Calculated properties

Rh (fcc) sigma-9 (114)[1-10] symmetric tilt boundary containing P, substituting on the most open Rh site, one solute atom per 1.23 nm² / r2SCAN (remark: this method missed its lab check) / ΔE_seg (bulk Rh substitutional reference, negative = exothermic segregation): -0.40 eV